A surface Ir atom (bonded to 9 Ir, and to Se of the adsorbate; 1.2 Å below the adsorbate-free surface's top heavy atom) beside intact adsorbed H2Se on Ir(111) surface with a 1/4 ML (2×2) oxygen overlayer in fcc hollow sites (surface coverage 0.98 nm⁻²) was studied in RPBE ΔSCF on r²SCAN+rVV10 geometries (remark: its lab check passed, but had no case like this), where its iridium 4f7/2 electron binding energy below the Fermi level after calibration against a single experimental peak equals 60.48 eV and its Ir 4f7/2 BE shift from the substrate signal equals -0.33 eV.